Relaxed structures from a DFT study of Au on Ga's site at the As core of the Frank partial of vacancy type in GaAs (F-43m)

They can include metastable forms and reference structures, such as a clean host or a free molecule. Learned potentials proposed many of the starting structures, and made any amorphous part.

The defect in the dipole's cell (As308AuGa307, charge -2), relaxed in r2SCAN:
616
Lattice="21.3215 -21.2769 -1.8854 20.0624 21.2769 1.9412 0 0 16.0337" pbc="T T T"
Ga 10.297 -3.567 -0.059
As 23.974 -11.879 0.049
Ga 26.29 -11.033 0.03
As 26.291 -8.575 0.033
Ga 28.539 -7.611 0.009
As 33.07 -7.452 0.032
Ga 7.871 -6.591 0.043
As 28.512 -5.202 0.022
Ga 24.009 -4.541 0.04
As 7.921 -4.137 0.032
Ga 30.557 -3.88 0.035
As 35.28 -3.736 0.049
Ga 3.366 -2.949 0.03
As 24.104 -2.107 0.037
Ga 29.545 -1.697 0.037
Ga 26.366 -1.222 0.021
As 3.522 -0.469 0.042
As 37.71 -0.358 0.049
As 19.111 -18.347 0.09
Ga 21.506 -17.59 0.092
As 21.591 -15.123 0.071
Ga 23.954 -14.348 0.058
Ga 16.951 -14.104 0.075
As 17.005 -11.639 0.068
Ga 19.351 -10.951 0.063
Ga 12.432 -10.399 0.076
As 19.382 -8.501 0.059
As 12.447 -7.95 0.086
Ga 21.703 -7.756 0.051
Ga 14.813 -7.386 0.055
Ga 35.274 -6.263 0.051
As 21.71 -5.309 0.05
As 14.845 -4.957 0.055
Ga 17.188 -4.327 0.062
Ga 37.641 -2.854 0.055
As 17.248 -1.91 0.082
Ga 19.558 -1.175 0.065
Ga 12.662 -0.644 0.058
Ga 14.938 2.101 0.211
As 12.592 1.717 0.836
Ga 9.465 7.585 1.799
As 14.092 7.649 1.922
As 9.533 10.044 1.881
As 16.306 11.022 1.949
Ga 11.685 11.335 1.913
Ga 27.456 -14.263 2.047
Ga 29.687 -10.615 2.022
As 29.76 -8.151 2.034
Ga 25.151 -7.762 2.04
As 8.958 -7.561 2.049
Ga 31.893 -6.784 2.041
As 25.152 -5.311 2.041
Ga 27.411 -4.383 2.026
As 31.89 -4.272 2.04
As 4.509 -3.841 2.033
Ga 6.893 -3.113 2.049
Ga 34.056 -2.936 2.047
As 27.73 -1.952 2.029
Ga 22.995 -1.246 2.046
As 7.182 -0.645 2.009
As 34.066 -0.306 2.04
Ga 4.867 0.276 2.045
Ga 38.96 0.448 2.05
Ga 31.877 0.995 2.029
As 22.988 1.181 2.043
Ga 25.294 1.956 2.031
As 4.994 2.801 2.01
As 32.158 3.477 2.02
Ga 7.393 3.655 2.008
Ga 34.545 4.03 2.022
As 25.301 4.362 2.022
As 18.537 4.521 2.042
Ga 27.646 4.931 2.019
Ga 20.822 5.303 2.025
As 7.35 6.232 1.959
As 34.655 6.516 2.011
As 27.726 7.362 2.004
As 20.845 7.742 1.992
Ga 30.104 7.869 2.007
Ga 23.158 8.484 1.996
Ga 16.332 8.578 1.962
As 30.126 10.323 1.998
As 23.19 10.925 1.982
Ga 25.53 11.616 1.988
Ga 18.61 11.864 1.964
As 25.571 14.058 1.977
As 18.637 14.32 1.954
Ga 20.979 15.106 1.965
As 21.05 17.563 1.958
As 22.689 -18.413 2.103
Ga 17.944 -17.495 2.093
As 25.124 -15.153 2.07
As 18.068 -15.015 2.079
Ga 20.432 -14.284 2.076
As 20.484 -11.818 2.066
As 27.469 -11.764 2.051
As 13.55 -11.338 2.068
Ga 22.821 -11.049 2.055
Ga 15.902 -10.716 2.071
As 22.844 -8.589 2.052
As 15.925 -8.267 2.07
Ga 18.27 -7.623 2.064
Ga 11.307 -6.951 2.06
As 18.296 -5.186 2.066
As 11.322 -4.479 2.054
Ga 20.608 -4.454 2.057
Ga 13.726 -4.109 2.063
As 20.691 -2.017 2.059
As 13.706 -1.717 2.06
Ga 16.075 -1.079 2.075
As 16.254 1.313 2.087
Ga 18.516 2.09 2.06
Ga 13.981 5.25 2.126
As 11.563 4.751 2.518
As 12.732 1.493 3.365
As 10.852 6.884 3.664
Ga 12.896 8.275 3.904
As 12.892 10.71 3.923
As 15.148 14.247 3.943
As 17.503 17.596 3.948
As 19.974 20.874 3.947
As 12.451 -7.939 4.038
Ga 28.514 -7.578 4.031
As 33.075 -7.471 4.042
As 28.498 -5.179 4.039
Ga 24.012 -4.541 4.046
Ga 30.555 -3.877 4.041
As 35.28 -3.738 4.049
Ga 3.357 -2.96 4.024
Ga 29.544 -1.695 4.014
Ga 26.369 -1.226 4.044
As 3.485 -0.479 4.005
Ga 1.162 0.387 4.004
As 30.534 0.503 4.036
Ga 35.362 0.513 4.035
As 26.399 1.154 4.044
Ga 21.857 2.019 4.048
Ga 15.022 2.104 4.018
As 8.541 2.597 4.035
As 35.62 3.045 4.031
Ga 3.772 3.637 3.983
As 28.737 4.12 4.042
As 21.914 4.453 4.036
Ga 31.125 4.482 4.037
Ga 24.219 5.195 4.042
Ga 17.425 5.339 4.044
As 31.213 6.938 4.016
Ga 33.578 7.481 4.018
As 24.272 7.624 4
As 17.437 7.774 3.986
Ga 26.612 8.281 3.987
Ga 19.73 8.583 3.997
As 26.644 10.712 3.985
As 19.747 11.031 3.975
Ga 29.017 11.262 3.997
Ga 15.129 11.768 3.952
Ga 22.073 11.797 3.982
As 22.119 14.249 3.972
Ga 24.474 14.975 3.98
Ga 17.466 15.127 3.956
Ga 19.877 18.397 3.956
As 19.11 -18.348 4.102
Ga 21.504 -17.591 4.105
As 21.585 -15.125 4.086
Ga 23.945 -14.351 4.075
Ga 16.949 -14.11 4.08
As 23.964 -11.881 4.064
As 17.005 -11.645 4.072
Ga 19.351 -10.954 4.07
Ga 26.274 -11.029 4.053
Ga 12.439 -10.389 4.057
As 26.28 -8.57 4.05
As 19.383 -8.503 4.066
Ga 21.705 -7.758 4.057
Ga 14.814 -7.369 4.081
Ga 7.864 -6.63 4.059
Ga 35.275 -6.267 4.057
As 21.714 -5.312 4.057
As 14.841 -4.935 4.087
Ga 17.188 -4.325 4.072
As 7.9 -4.17 4.06
Ga 37.639 -2.853 4.062
As 24.106 -2.108 4.051
As 17.247 -1.907 4.06
Ga 19.557 -1.168 4.053
Ga 12.688 -0.791 4.121
As 37.709 -0.356 4.052
Ga 8.172 0.076 4.133
As 19.56 1.263 4.089
As 15.167 4.499 4.085
Ga 10.267 -3.641 4.165
Ga 11.01 3.089 4.231
As 10.331 -1.223 4.811
Ga 28.613 1.83 4.798
Ga 9.561 7.318 5.789
As 9.599 9.875 5.835
As 7.348 6.145 5.901
As 13.993 7.52 5.938
Ga 11.684 11.306 5.925
As 27.489 -11.804 6.038
Ga 29.717 -10.67 5.959
As 29.774 -8.188 6.005
Ga 31.891 -6.785 6.038
Ga 27.409 -4.371 6.045
As 31.889 -4.27 6.045
As 4.471 -3.853 6.041
As 27.75 -1.944 6.044
As 34.124 -0.337 6.046
Ga 4.659 0.32 6.034
Ga 31.935 0.874 6.037
As 22.944 1.17 6.049
Ga 25.222 1.916 6.038
As 4.957 2.809 6.001
As 32.155 3.413 6.028
Ga 7.389 3.583 6.009
Ga 34.53 4.02 6.033
As 25.343 4.344 6.027
Ga 27.672 5.065 6.024
Ga 20.804 5.291 6.042
As 34.652 6.508 6.024
As 27.712 7.46 6.011
As 20.857 7.733 5.998
Ga 30.108 7.888 6.013
Ga 16.246 8.51 5.98
Ga 23.167 8.483 6.003
As 30.134 10.338 6.004
As 23.189 10.922 5.989
As 16.282 10.975 5.962
Ga 25.534 11.59 5.996
Ga 18.59 11.841 5.974
As 25.565 14.039 5.988
As 18.626 14.303 5.964
Ga 20.97 15.095 5.971
As 21.042 17.555 5.964
As 22.696 -18.412 6.117
Ga 17.94 -17.494 6.102
As 25.142 -15.157 6.077
As 18.063 -15.014 6.089
Ga 20.425 -14.282 6.086
Ga 27.503 -14.319 6.051
As 20.48 -11.817 6.076
As 13.541 -11.319 6.073
Ga 22.815 -11.047 6.067
Ga 15.902 -10.732 6.076
As 22.842 -8.586 6.062
As 15.928 -8.289 6.071
Ga 25.146 -7.751 6.051
As 8.977 -7.578 6.061
Ga 18.271 -7.63 6.071
Ga 11.362 -7.092 6.072
As 25.151 -5.302 6.052
As 18.295 -5.195 6.071
As 11.411 -4.668 6.074
Ga 20.605 -4.461 6.062
Ga 13.744 -4.012 6.094
Ga 6.844 -3.171 6.065
Ga 34.07 -2.953 6.053
As 20.665 -2.027 6.063
As 13.85 -1.568 6.129
Ga 22.973 -1.257 6.052
Ga 16.198 -1.036 6.08
As 6.918 -0.645 6.119
Ga 38.957 0.447 6.062
As 16.049 1.367 6.128
Ga 18.38 2.106 6.077
As 18.506 4.532 6.07
Ga 13.889 5.067 6.069
As 12.1 3.429 6.369
As 10.379 -1.196 7.339
Ga 28.614 1.832 7.272
As 10.707 6.852 7.847
Ga 12.826 8.192 7.936
As 12.874 10.658 7.935
Ga 26.287 -11.032 8.041
As 26.289 -8.574 8.045
Ga 28.537 -7.61 8.022
As 33.069 -7.458 8.048
As 28.511 -5.201 8.037
Ga 10.283 -3.625 7.981
Ga 3.361 -2.96 8.049
Ga 26.368 -1.221 8.037
Ga 8.322 0.19 7.987
Ga 1.159 0.39 8.039
As 30.534 0.503 8.037
As 26.4 1.158 8.033
As 19.566 1.257 8.05
As 35.618 3.042 8.038
Ga 3.784 3.638 8.01
As 28.737 4.126 8.011
As 21.923 4.45 8.039
Ga 31.126 4.482 8.017
Ga 24.225 5.193 8.014
As 31.213 6.939 8.016
Ga 33.575 7.494 8.022
As 24.27 7.622 8.012
As 17.446 7.775 7.981
Ga 26.61 8.276 8.032
Ga 19.738 8.581 7.991
As 26.641 10.706 8.011
As 19.749 11.029 7.98
Ga 29.014 11.249 8.01
Ga 15.108 11.751 7.957
Ga 22.074 11.793 7.99
As 15.141 14.239 7.951
As 22.112 14.245 7.98
Ga 24.465 14.96 7.986
Ga 17.462 15.124 7.963
As 17.502 17.596 7.956
Ga 19.879 18.399 7.965
As 19.984 20.876 7.961
As 19.109 -18.347 8.108
Ga 21.503 -17.588 8.115
As 21.587 -15.122 8.089
Ga 23.949 -14.348 8.08
Ga 16.951 -14.105 8.093
As 23.972 -11.879 8.066
As 17.005 -11.641 8.084
Ga 19.351 -10.953 8.08
Ga 12.434 -10.406 8.09
As 19.383 -8.503 8.075
As 12.451 -7.955 8.099
Ga 21.704 -7.756 8.067
Ga 14.818 -7.392 8.07
Ga 7.872 -6.64 8.061
Ga 35.272 -6.266 8.068
As 21.712 -5.31 8.066
As 14.851 -4.963 8.07
Ga 24.009 -4.539 8.057
Ga 17.194 -4.33 8.077
As 7.918 -4.176 8.052
Ga 30.556 -3.88 8.05
As 35.278 -3.738 8.066
Ga 37.637 -2.855 8.072
As 24.107 -2.106 8.053
As 17.249 -1.912 8.096
Ga 29.546 -1.696 8.053
Ga 19.56 -1.175 8.079
Ga 12.697 -0.605 8.105
As 3.491 -0.475 8.067
As 37.7 -0.358 8.065
Ga 35.356 0.511 8.06
Ga 21.861 2.016 8.054
As 8.582 2.815 8.055
As 15.104 4.518 8.116
Ga 17.379 5.344 8.079
Ga 14.948 2.112 8.231
Ga 10.728 4.331 8.164
As 12.6 1.726 8.896
Ga 9.473 7.558 9.806
As 14.09 7.649 9.941
As 9.534 10.023 9.893
Ga 11.684 11.327 9.929
Ga 27.46 -14.271 10.047
As 27.47 -11.77 10.05
Ga 29.685 -10.616 10.027
As 29.76 -8.152 10.045
Ga 27.411 -4.382 10.042
As 27.731 -1.951 10.046
Ga 4.821 0.296 10.048
Ga 31.875 0.995 10.046
Ga 25.296 1.956 10.048
As 4.977 2.805 10.034
As 32.158 3.477 10.037
Ga 34.544 4.029 10.039
As 25.301 4.362 10.039
Ga 27.646 4.929 10.036
Ga 20.822 5.302 10.041
As 7.361 6.178 9.961
As 34.655 6.514 10.027
As 27.726 7.361 10.021
As 20.845 7.742 10.009
Ga 30.106 7.864 10.023
Ga 23.159 8.482 10.013
Ga 16.333 8.577 9.98
As 30.128 10.317 10.014
As 23.189 10.923 9.998
As 16.307 11.021 9.966
Ga 25.53 11.607 10.005
Ga 18.611 11.863 9.981
As 25.566 14.051 9.994
As 18.637 14.319 9.971
Ga 20.979 15.103 9.983
As 21.046 17.562 9.976
As 22.69 -18.414 10.122
Ga 17.943 -17.495 10.111
As 25.126 -15.156 10.084
As 18.067 -15.016 10.097
Ga 20.432 -14.284 10.096
As 20.484 -11.818 10.084
As 13.552 -11.342 10.083
Ga 22.821 -11.049 10.073
Ga 15.903 -10.719 10.087
As 22.844 -8.589 10.069
As 15.928 -8.271 10.086
Ga 25.151 -7.762 10.055
As 8.964 -7.575 10.071
Ga 18.273 -7.625 10.08
Ga 11.314 -6.968 10.073
Ga 31.892 -6.784 10.055
As 25.152 -5.311 10.057
As 18.3 -5.189 10.082
As 11.33 -4.494 10.079
Ga 20.611 -4.455 10.072
As 31.888 -4.273 10.056
Ga 13.735 -4.12 10.076
As 4.51 -3.838 10.052
Ga 6.906 -3.167 10.061
Ga 34.054 -2.936 10.063
As 20.697 -2.019 10.07
As 13.715 -1.725 10.08
Ga 22.999 -1.246 10.06
Ga 16.085 -1.08 10.089
As 7.184 -0.658 10.063
As 34.064 -0.306 10.058
Ga 38.945 0.45 10.065
As 22.99 1.18 10.059
As 16.255 1.313 10.107
Ga 18.519 2.09 10.076
Ga 7.393 3.582 10.067
As 18.537 4.521 10.058
Ga 13.984 5.253 10.146
As 11.566 4.729 10.562
As 12.744 1.485 11.412
As 10.848 6.877 11.686
Ga 12.894 8.271 11.925
As 12.89 10.707 11.94
Ga 28.514 -7.578 12.043
Ga 29.544 -1.695 12.034
As 3.481 -0.482 12.013
Ga 1.159 0.387 12.005
Ga 15.035 2.105 12.045
As 35.619 3.045 12.048
Ga 3.776 3.633 12.034
As 31.213 6.937 12.034
Ga 33.579 7.478 12.034
As 24.272 7.623 12.017
As 17.438 7.776 12.003
Ga 26.612 8.278 12.004
Ga 19.732 8.584 12.014
As 26.644 10.709 12.003
As 19.749 11.033 11.992
Ga 29.02 11.249 12.015
Ga 15.128 11.766 11.969
Ga 22.075 11.798 12
As 15.147 14.246 11.96
As 22.122 14.252 11.99
Ga 24.48 14.971 12.002
Ga 17.465 15.126 11.973
As 17.5 17.595 11.964
Ga 19.872 18.395 11.975
As 19.954 20.872 11.963
As 19.112 -18.348 12.119
Ga 21.507 -17.594 12.126
As 21.589 -15.126 12.102
Ga 23.95 -14.352 12.094
Ga 16.949 -14.11 12.099
As 23.966 -11.881 12.08
As 17.005 -11.644 12.09
Ga 19.352 -10.954 12.088
Ga 26.277 -11.033 12.061
Ga 12.441 -10.395 12.071
As 26.282 -8.572 12.062
As 19.383 -8.503 12.084
As 12.454 -7.948 12.054
Ga 21.705 -7.758 12.075
As 33.074 -7.466 12.058
Ga 14.815 -7.372 12.094
Ga 7.867 -6.634 12.075
Ga 35.275 -6.266 12.073
As 21.714 -5.311 12.075
As 28.498 -5.18 12.054
As 14.844 -4.94 12.103
Ga 24.013 -4.543 12.064
Ga 17.19 -4.328 12.086
As 7.905 -4.177 12.084
Ga 30.554 -3.877 12.057
As 35.279 -3.737 12.065
Ga 3.359 -2.962 12.051
Ga 37.639 -2.853 12.08
As 24.106 -2.109 12.068
As 17.261 -1.91 12.069
Ga 19.567 -1.168 12.064
Ga 26.369 -1.228 12.061
Ga 12.698 -0.814 12.141
As 37.708 -0.356 12.072
As 30.535 0.502 12.055
Ga 35.361 0.513 12.054
As 26.399 1.153 12.062
As 19.563 1.262 12.105
Ga 21.859 2.019 12.064
As 8.549 2.588 12.097
As 28.737 4.119 12.059
As 15.168 4.501 12.104
As 21.914 4.453 12.053
Ga 31.125 4.481 12.054
Ga 24.219 5.194 12.059
Ga 17.426 5.341 12.061
Ga 10.276 -3.647 12.185
Ga 8.22 0.063 12.23
Ga 11.017 3.075 12.29
As 10.372 -1.256 12.833
Ga 28.613 1.83 12.816
Ga 9.548 7.342 13.806
As 9.596 9.892 13.847
As 7.34 6.181 13.906
Ga 11.684 11.312 13.941
Ga 29.716 -10.66 13.976
As 29.773 -8.181 14.021
Ga 4.724 0.285 14.02
As 4.983 2.794 14.024
As 32.155 3.413 14.047
As 25.342 4.343 14.045
Ga 27.671 5.064 14.041
As 34.652 6.508 14.042
As 13.996 7.523 13.958
As 27.711 7.46 14.029
As 20.857 7.734 14.015
Ga 30.108 7.887 14.032
Ga 16.247 8.512 13.998
Ga 23.167 8.483 14.02
As 30.134 10.337 14.026
As 23.189 10.922 14.006
As 16.283 10.977 13.979
Ga 25.533 11.59 14.013
Ga 18.59 11.842 13.992
As 25.566 14.037 14.009
As 18.626 14.304 13.98
Ga 20.97 15.095 13.99
As 21.042 17.555 13.978
As 22.705 -18.414 14.132
Ga 17.942 -17.494 14.119
As 25.148 -15.161 14.093
As 18.065 -15.013 14.106
Ga 20.429 -14.283 14.103
Ga 27.501 -14.297 14.066
As 20.482 -11.817 14.093
As 27.487 -11.789 14.053
As 13.539 -11.317 14.093
Ga 22.818 -11.046 14.083
Ga 15.9 -10.729 14.094
As 22.843 -8.586 14.08
As 15.926 -8.286 14.09
Ga 25.149 -7.757 14.068
As 8.975 -7.569 14.083
Ga 18.269 -7.628 14.088
Ga 11.363 -7.094 14.083
Ga 31.891 -6.782 14.055
As 25.152 -5.306 14.07
As 18.292 -5.194 14.09
As 11.414 -4.683 14.092
Ga 20.603 -4.46 14.079
Ga 27.41 -4.374 14.062
As 31.889 -4.267 14.062
Ga 13.74 -4.011 14.105
As 4.473 -3.859 14.059
Ga 6.835 -3.123 14.064
Ga 34.071 -2.952 14.071
As 20.664 -2.026 14.081
As 27.749 -1.946 14.062
As 13.88 -1.576 14.139
Ga 22.972 -1.258 14.07
Ga 16.214 -1.041 14.087
As 34.126 -0.337 14.066
Ga 38.967 0.447 14.078
Ga 31.935 0.874 14.056
As 22.944 1.169 14.066
As 16.06 1.363 14.147
Ga 25.221 1.915 14.056
Ga 18.384 2.106 14.094
Ga 7.404 3.632 14.072
Ga 34.53 4.021 14.051
As 18.507 4.533 14.086
Ga 13.892 5.07 14.092
Ga 20.804 5.292 14.058
As 6.949 -0.653 14.165
As 12.091 3.463 14.422
Ga 28.613 1.832 15.29
As 10.36 -1.169 15.365
As 10.7 6.902 15.865
Ga 3.798 3.627 16.023
As 28.736 4.126 16.029
Ga 31.126 4.483 16.035
Ga 24.224 5.194 16.031
As 31.213 6.94 16.035
Ga 33.574 7.496 16.04
As 24.27 7.622 16.029
As 17.446 7.775 15.999
Ga 12.829 8.206 15.952
Ga 26.609 8.278 16.049
Ga 19.737 8.581 16.009
As 12.875 10.668 15.951
As 26.64 10.707 16.029
As 19.747 11.027 15.997
Ga 29.011 11.259 16.028
Ga 15.11 11.756 15.973
Ga 22.071 11.792 16.007
As 15.142 14.243 15.968
As 22.11 14.242 15.997
Ga 24.459 14.962 16.006
Ga 17.463 15.126 15.98
As 17.505 17.598 15.972
Ga 19.883 18.4 15.983
As 19.997 20.877 15.976
Ga 1.191 0.384 16.052
Au 8.444 0.418 16.056
As 30.533 0.503 16.055
Ga 35.363 0.512 16.078
As 26.399 1.158 16.05
As 19.567 1.257 16.068
Ga 21.861 2.017 16.071
As 8.619 2.942 16.085
As 35.62 3.043 16.055
As 15.109 4.51 16.135
As 21.922 4.45 16.056
Ga 17.377 5.343 16.096
Ga 10.658 4.412 16.157
